{"formula": "BeCa₂N₂(100)", "sg": "I4/mmm", "case": "film 3.5 angstroms in thickness", "xc": "TASK", "ionization potential [eV]": 0.89}
{"formula": "WMoS4", "sg": "Pc", "case": "sheet, 2 layers", "xc": "HSEsol", "ionization potential [eV]": 5.91}
{"formula": "H₄IP", "sg": "P4/nmm", "case": "two-dimensional crystal, layer count 2", "xc": "rVV10", "ionization potential [eV]": 6.67}
{"formula": "Bi₂Se₂Te", "case": "S_Se center (3-fold site) in a sheet, 12.5% S doping", "xc": "r2SCAN", "remark": "doubtful", "ionization potential [eV]": 5.66}
{"formula": "At₆Cs₂Po(111)", "sg": "Fm3̄m", "case": "film 13.8 angstroms in thickness", "xc": "TASK", "ionization potential [eV]": 5.70}
{"formula": "Cd₂O₄Sn(100)", "sg": "C2/m", "case": "film 10.0 angstroms in thickness", "xc": "mBEEF", "ionization potential [eV]": 6.18}
{"formula": "ordered Si₀.₅Sn₀.₅(101̄0)", "sg": "P3̄m1", "case": "H-terminated 7.3 Å slab", "xc": "PBEsol", "ionization potential [eV]": 4.59}
{"formula": "Bi₂I₂STe", "case": "Br_I center (site 2 of 2) in a sheet, 1 of 12 replaced", "xc": "HSE06", "remark": "doubtful", "ionization potential [eV]": 6.65}